At the LAK on r2SCAN geometries level, an O atom (bonded to 2 Ga and 2 Zn; 3.72 Å from the defect) at interstitial H (charge +1; as a hydroxyl; nearest metals Ga at 2.4 Å, Zn at 2.4 Å, In at 3.1 Å, Ga at 3.3 Å and Ga at 3.3 Å) in InGaZnO$_4$ (amorphous, low density, 5.24 g/cm³) (remark: such values missed their lab check; a learned potential made the glass) shows a ¹⁷O C_Q of 3.40 MHz.